{"formula": "gaseous MoCp2Me", "case": "name: bis(cyclopentadienyl)(methyl)molybdenum", "xc": "ωB97M-V//ωB97X-D3(BJ)", "remark": "a ground state's spin is unsure", "change in the cation's energy on relaxing from the neutral's geometry [eV]": -0.14}
{"formula": "dissociative (e,2e) reaction of gas-phase FeF(CO)2 leading to neutral Fe(CO)2 and the F⁺ ion", "xc": "B2GP-PLYP-D3(BJ)//ωB97X-D3(BJ)", "remark": "not checked against measurements; the double hybrid and the other functionals disagree; a ground state's spin is unsure; spin-contaminated", "thermochemical threshold energy at 0 K [eV]": 21.55}
{"formula": "the gas-phase ion-pair formation e⁻ + SnH2(C2H4) → SnH2⁻ + C2H4⁺ + e⁻", "xc": "ωB97M-V//ωB97X-D3(BJ)", "remark": "not checked against measurements", "thermochemical threshold energy at 0 K [eV]": 9.61}
{"formula": "the reaction HI* + F* → HF* + I* on Ru(0001) precovered with 11.8 O per nm²", "case": "1.02 nm² cell", "xc": "r2SCAN+rVV10//rev-vdW-DF2", "remark": "the same calculation in rev-vdW-DF2 missed its lab check on clean surfaces' barriers; the barrier may be too low, as DFT didn't follow the whole path; DFT didn't follow the whole path", "activation barrier from the separately adsorbed reactants [eV]": 0.79, "reverse activation barrier from the separately adsorbed products [eV]": 2.10}